Formula	Symmetry	System	Method	Remark	Result
single Bi adatom at an A step (with a square microfacet) of Ir(111)	-	-	transition-state theory on RPBE with r2SCAN+rVV10's prefactor	the same calculation in r2SCAN+rVV10 missed its lab check on barriers	downhill hop rate across the step edge, per path, 25 °C 5.7e+09 s⁻¹; downhill hop rate across the step edge, per path, 100 °C 1.7e+10 s⁻¹; downhill hop rate across the step edge, per path, 250 °C 5.8e+10 s⁻¹
a-HfO2/a-SiO2 stack	-	O atom (bonded to 2 Si at 1.65 to 1.72 Å and 1 Hf at 2.40 Å; 3.5 Å from the defect's centre; 1.5 Å into the amorphous SiO2 from the interface) at interstitial H (charge +1; 0.9 Å into the amorphous SiO2 from the interface) in a stack	r2SCAN ΔSCF on HSE06 geometries	atoms' shifts narrowly missed their lab check; one small model of the interface; includes this model's interface dipole	EB − ⟨EB⟩ for O 1s (average taken inside the amorphous HfO2 without the defect) 2.82 eV
wurtzite zinc oxide	-	technetium atom occupying a zinc lattice site, charge +1, spin 2, about Cs symmetry, nucleus: O with 3 Zn at 1.99 to 2.01 Å and 1 Tc at 2.10 Å, 2.1 Å from the atom with the most spin	HSE06 hybrid DFT	-	a_iso(¹⁷O) 0.37 MHz; A_dip(¹⁷O) (A∥ = A_iso + 2A_dip) 1.47 MHz; quadrupolar coupling constant χ of oxygen-17 -0.64 MHz; asymmetry parameter η 0.78; net unpaired spin inside the atomic Voronoi polyhedron 0.048 electrons; PAW-sphere p spin population of the atom 0.009 electrons
TiB2	P6/mmm	Bi migration by the vacancy mechanism, on Ti's site, paired with a vacancy of Ti	r2SCAN meta-GGA	-	Bader charge on Bi in the most stable configuration 1.00 e; magnetic moment of the bismuth atom in the minimum-energy configuration 0 μ_B; relaxation volume in the lowest-energy state 11.0 Å³; shortest Bi–B interatomic distance in the most stable configuration 2.40 angstrom; shortest Bi–Ti interatomic distance in the most stable configuration 2.92 angstrom
tantalum nitride (TaN)	P-62m, hexagonal	P_i diffusion, P on the N site with that atom kicked out in the ground state, along the fastest diffusion direction, [001], at 1 bar P2, assuming a dilute solution and no compound formation	r2SCAN + harmonic transition-state theory	not checked against measurements; the small cell strains the interstitial, raising its energy; the small cell strains the saddle, raising its energy; one saddle of the network is mostly a move of host atoms, with an assumed prefactor; a lower path may have been missed	log10 permeability in atoms/(m·s) at 100 °C -100.0; log10 permeability in atoms/(m·s) at 400 °C -48.0; log10 permeability in atoms/(m·s) at 800 °C -23.8
monoclinic (P21/c) Hf0.5Zr0.5O2 with Ba on 6.25% of the cation sites and compensating vacancies on 3.12% of the O sites	-	clamped to the polar phase's (111) plane at -2% biaxial strain, in its own lowest orientation, one quasi-random Hf15Zr15Ba2O62 cell	r2SCAN+rVV10	not checked against measurements	film energy relative to the polar orthorhombic phase (Pca2_1) film 36.6 meV per formula unit
β-Ga2O3	C2/m	Ge on Ga's site next to In on Ga's site, charge +1, on the Ga site with 4 O at 1.84 to 1.87 Å and the Ga site with 6 O at 1.94 to 2.07 Å, atom: Ge with 4 O at 1.76 to 1.78 Å, part of the defect	HSE06 ΔSCF on r2SCAN geometries	such values missed their lab check	Ge 2p core-level shift with respect to Ge_Ga in the +1 charge state -0.01 eV
SiH4 adsorbed on Si/Ti-terminated C54-TiSi2(131) (axes a < b < c)	-	-	detailed balance with unit sticking on RPBE//rev-vdW-DF2	the same calculation in rev-vdW-DF2 missed its lab check on binding energies; some starts fell apart, so it may be short-lived	log₁₀ of the desorption rate coefficient in s⁻¹ at 200 °C 11.6; log₁₀ of the desorption rate coefficient in s⁻¹ at 300 °C 12.3; log₁₀ of the desorption rate coefficient in s⁻¹ at 400 °C 12.8
monoclinic ZrO2	P21/c	Ta on Zr's site next to interstitial H, charge +1, spin 1/2, about C1 symmetry, nucleus: O with 1 H at 1.92 Å, 1 Ta at 2.06 Å and 2 Zr at 2.10 to 2.17 Å, 2.06 Å from the atom with the most spin	DD-PBE0 on HSE06 geometries	this charge is never the stable one	a_iso(¹⁷O) 3.80 MHz; A_dip(¹⁷O) (A∥ = A_iso + 2A_dip) -3.11 MHz; quadrupolar coupling constant χ of oxygen-17 -1.69 MHz; net unpaired spin inside the atomic Voronoi polyhedron 0.036 electrons
β-Si3N4(0001) surface with 6.0 NH2/nm² and 6.0 NH/nm²	-	reaction N-SiH(NMe2)2* + NH2 → N-SiH(NH2)(NMe2)* + NMe2 (ligand's substitution by a radical; following N-H* + SiH(NMe2)3 → N-SiH(NMe2)2* + HNMe2; the grafted Si is bonded to one NH of the surface), in-plane supercell area 1.50 nm²	HSE06-D3(BJ)//r2SCAN+rVV10 with a CCSD(T) cluster correction	not checked against measurements; a barrierless path may exist	apparent barrier referenced to separated reactants 0.17 eV; ΔE‡_rev (adsorbed products) 1.05 eV
fluorinated (-111) surface of monoclinic HfO2 with 18.3 F atoms per nm²	-	surface Hf atom (bonded to 4 F and 4 O; 2.2 Å below the adsorbate-free surface's top heavy atom) beside intact adsorbed EtCOOH, at a coverage of 0.76/nm²	HSE06 ΔSCF on r2SCAN+rVV10 geometries	its lab check passed, but had no case like this; the surface is metastable, as it has a lower form; a bond of the surface opens; less sure for a transition metal in a compound	Hf 4f7/2 binding energy shift relative to the substrate peak 0.96 eV
hydroxyl-covered MgO(111) with a starting bridging OH coverage of 13.1 nm⁻², after ligand exchange of 9.8 OH per nm² for Br	-	reaction OH(surface) + HBr(g) → Br(surface) + H2O(g), 0.92 nm² slab cell	RPBE//r2SCAN+rVV10	not checked against measurements; a rebuilt layer, which a real surface needn't reach	mean reaction energy between zero coverage and this coverage 0.19 eV; mean ΔE_rxn from 6.6 nm⁻² up to this coverage 0.17 eV
the reactant complex of the gas-phase reaction HfCp2Cl2 + cyclo[OSiH2OSiH2] → Hf(OSiH2OSiH2(cyclo[CHCHCHCHCH]))CpCl2	-	singlet; second reactant: a molecular model of a siloxane ring of two Si; surface modeled: silica	r2SCAN-D4//ωB97X-D3(BJ)	not checked against measurements	enthalpy relative to the separated reactants at 298 K -43.3 kJ mol⁻¹
argutite (germanium dioxide)	-	iridium atom occupying a germanium lattice site, charge +1, spin 1, about D2h symmetry, nucleus: O with 3 Ge at 1.88 to 1.92 Å, 3.46 Å from the atom with the most spin, mean of 4 alike	r2SCAN on HSE06 geometries	in a test radical the isotropic part was over 25% off the all-electron value	a_iso(¹⁷O) -2.21 MHz; A_dip(¹⁷O) (A∥ = A_iso + 2A_dip) -0.48 MHz
HF2⁻ attack on a Ge(SiH3)(OH)2-SiH3 cluster representing SiGe with Ge–Si bond rupture in aqueous medium	-	microsolvated by 6 extra waters, 1 mol/L etchant, associative route	ωB97M-V/C-PCM//B3LYP-D4	this method missed its lab check; the change with temperature is unreliable; ωB97M-V's barriers for Ge and SiGe are far above those from measured etch rates	log10 of the reaction rate per bond in 1/s from the Eyring equation at 80 °C with 1 M etchant -8.9
bare rutile SnO2(110)	-	C atom (in C2H3O2; bonded to 2 O and C) of reacted acetic acid (split into C2H3O2 (on Sn) and H (on O)), coverage 0.78 per nm²	r2SCAN ΔSCF on r2SCAN+rVV10 geometries	not checked against measurements; other products may be lower; less sure, as electrons probably drifted into a level that the hole pulls down	C 1s XPS chemical shift referenced to the C atom bonded to C and 2 O in the free AcOH molecule 0.02 eV; C 1s final-state shift vs. C with 2 O and one C as nearest neighbors in AcOH vapor -1.97 eV
MoOBr(ads) → MoBr(ads) + O(ads) on hexagonal MoSi2(10-11) (Si termination)	-	-	optB88-vdW//rev-vdW-DF2	this method puts whole depositions too far uphill	ΔrE for separately adsorbed species 0.09 eV
2H-MoS2	P63/mmc	Ti on Mo's site next to interstitial H, 2H polytype, at the measured lattice, charge -1, Cs symmetry, local vibrational mode: the 2nd highest of 3, a bend or wag of H across its bond to S	RPBE	the structure may be metastable in r2SCAN	ν_harm 562 1/cm
a-In2O3	-	O atom (bonded to 4 In; 1.82 Å from the defect) at an O vacancy holding two H (charge +2; as one H on metal and a hydroxyl; the missing O was bonded to 3 In; nearest metals In at 2.2 Å, In at 2.3 Å, In at 2.4 Å, In at 3.2 Å and In at 3.2 Å)	r2SCAN meta-GGA	not checked against measurements; a learned potential made the glass; without the cell's charged background, about 0.2 eV higher per unit of positive charge; with the core hole its sign may differ	O 1s BE shift (initial state only) vs. mean O BE of the defect-free film 0.46 eV; initial-state O 1s core-level binding energy shift relative to the same atom in the defect-free structure 0.29 eV
V_As near the Al0.25Ga0.75As/GaAs(001) interface, with the Al0.25Ga0.75As pseudomorphic	-	interface 1, 3.5 Å into GaAs, 4×Ga coordination	r2SCAN meta-GGA	one site in one model; a metastable level in HSE06; the same calculation in HSE06 missed its lab check	thermodynamic charge-state transition energy (+1/0) from the valence band top of GaAs 0.48 eV; thermodynamic charge-state transition energy (0/-1) from the valence band top of GaAs 0.42 eV
outward hopping of atomic O at the Ru(0001) facet	-	9 O adatoms per cell (15.7 nm⁻²), the most weakly bound one resurfacing from its preferred site at most 2.15 Å deep to its preferred surface site while the rest remain adsorbed	BEEF-vdW + harmonic transition-state theory on rescaled rev-vdW-DF2 geometries and vibrations	not checked against measurements	log10 k (k in s⁻¹) at 200 °C -11.4; log10 k (k in s⁻¹) at 300 °C -7.1; log10 k (k in s⁻¹) at 400 °C -4.1
free-standing HfO2 slab (parent phase: monoclinic P21/c, orientation: (001), cation layers: 6)	-	Mg-doped on Hf sites in a 2×1 cell, 1 Mg and 1 O vacancy per 53 Å² cell, bare, dopants in the outermost cation layer	r2SCAN+rVV10	not checked against measurements	average bond-vector distortion on doping, cation layer 1 counted from the dopant side 0.69 angstrom; average bond-vector distortion on doping, cation layer 2 counted from the dopant side 0.16 angstrom; average bond-vector distortion on doping, cation layer 3 counted from the dopant side 0.05 angstrom; average bond-vector distortion on doping, cation layer 4 counted from the dopant side 0.02 angstrom; average bond-vector distortion on doping, cation layer 5 counted from the dopant side 0.01 angstrom; average bond-vector distortion on doping, cation layer 6 counted from the dopant side 0.01 angstrom
BH2I adsorbed on the Mo(111) surface	-	-	rev-vdW-DF2	this method missed its lab check on binding energies; some starts fell apart, so it may be short-lived	free energy of adsorption with harmonic vibrational contributions at 200 °C and 10 Pa 0.49 eV; free energy of adsorption with harmonic vibrational contributions at 300 °C and 10 Pa 0.72 eV; free energy of adsorption with harmonic vibrational contributions at 400 °C and 10 Pa 0.93 eV
wet-etch step in which aqueous F⁻ breaks the Hf-N bond of HfF3-NHHf(OH)3 (a surface cluster model of surface-oxidized hafnium nitride)	-	3 additional explicit water molecules, 1 M etchant, pathway in which the metal first binds the incoming group	r2SCAN-D4/SMD//B3LYP-D4	this method missed its lab check; includes the metal's uptake of water; the metal may hold too few waters; forms with a further bridge, which can be much lower, were left out	relative Gibbs energy of the pre-reactive complex (25 °C, separated reactants as zero) -162.8 kJ mol⁻¹; Gibbs free energy of the first transition state (Hf-F bond formation) relative to the separated reactants at 25 °C -148.0 kJ mol⁻¹; G_rel of the intermediate after coordination of a new non-water ligand to the metal and before bond cleavage (25 °C, reference: separated reactants) -229.7 kJ mol⁻¹; ΔG(isolated reactants → transition state 2) for cleavage of the Hf–N bond at 25 °C -142.1 kJ mol⁻¹; ΔG of the product complex vs. separated reactants (25 °C) -256.2 kJ mol⁻¹